- As₂PSr (C2/m, no. 12): r²SCAN nearest neighbours (P–P) 2.26 Å, nearest neighbours (As–P) 2.33 Å, nearest neighbours (Sr–As) 3.11 Å